Computed values

- tetragonal IrAl₈ (I4/mmm), -2.25% biaxial strain in the (110) plane: PET-OMAD-S (machine-learned potential) average volume per atom 15 A^3/atom